First-principles data

crystal; symmetry; system; functional; remark; E_form [eV atom⁻¹]; expt.
TiVO3; R3c; -; DFT-PBE; -; -2.64; -
ZrW3O8; P-4m2, no. 115; -; DFT-r2SCAN; doubtful: it includes the strain energy of another functional's geometry; -2.26; -
CdHgSe2; R3m, no. 160; -; PET-OMat-S (machine-learned potential); -; -0.41; -
InGa3Al2P2As4; P1, no. 1; P1 order with 36% unlike pairs; PET-OMAD-S (machine-learned potential); -; -0.35; -
Ba2EuSi6; P-3m1, no. 164; -; PET-OMat-S (machine-learned potential); -; -0.39; -
Hf3W3Si2C4; P3m1, no. 156; -; DFT-PBE; doubtful: it includes the strain energy of another functional's geometry; -0.36; -
BaHgSe2; R-3m, no. 166; -; DFT-PBEsol; -; -1.05; -
PtNi4Si10; Immm, no. 71; -; DFT-r2SCAN; -; -0.35; -
Zr5Nb; Pmmm, no. 47; -; DFT (LDA); -; 0.10; -
Sc2AlBi3; P-6m2, no. 187; -; DFT-PBE; -; -0.29; -
Sc2CaHfO6; R3, no. 146; -; DFT-PBE; -; -3.44; -
YGaO3; C2/m, no. 12; -; SevenNet-l3i5 (machine-learned potential); -; -2.57; -
SnSiO4; P21, no. 4; -; DFT-PBEsol; -; -2.10; -
Zn3CO; R32, no. 155; -; DFT (LDA); doubtful: it includes the strain energy of another functional's geometry; -0.18; -
YVO3; Pm-3m, no. 221; -; DFT-PBEsol; -; -2.82; -
Hf4S7Se; P3m1; -; rev-vdW-DF2; -; -1.68; -
Li4Fe3NiO8; R-3m, no. 166; -; DFT (LDA); -; -1.88; -
KNa3Co4F12; Pm; -; PBE+U; -; -2.63; -
LuScTa2O8; P2, no. 3; -; DFT-PBE; -; -3.34; -
MnPt5Ni6; P4/mmm, no. 123; -; DFT-r2SCAN; -; -0.15; -
AlGaP2; P3m1, no. 156; -; DFT-PBEsol; -; -0.49; -
TaNbO4; Cmmm, no. 65; -; DFT-r2SCAN; doubtful: it includes the strain energy of another functional's geometry; -2.83; -
TaW; R-3m, no. 166; -; DFT-PBEsol; doubtful: it includes the strain energy of another functional's geometry; 0.43; -
SrMnO3; Pm-3m; -; DFT-PBEsol; not the ground state; -2.35; -
GdGa3O6; C2/m, no. 12; -; DFT-PBE; -; -2.17; -
WRuAgAl; F-43m, no. 216; -; r2SCAN+rVV10; doubtful: it includes the strain energy of another functional's geometry; 0.20; -
NiAuAg6In4; Cm, no. 8; -; PET-OMat-S (machine-learned potential); -; -0.03; -
DyAuSn; P63mc, no. 186; -; DFT-PBEsol; -; -0.87; -
Sm2Co12TlSn11; P-6m2, no. 187; -; DFT-PBE; -; -0.10; -
SbAlP2; Cm, no. 8; -; DFT-PBE; doubtful: it includes the strain energy of another functional's geometry; -0.14; -
GaS; R-3m, no. 166; -; DFT (LDA); -; -0.72; GaS (P63/mmc): formation enthalpy = -50 kcal/mol (298 K)
PtRu2CoSi4; Pm, no. 6; -; DFT-PBE; doubtful: it includes the strain energy of another functional's geometry; -0.59; -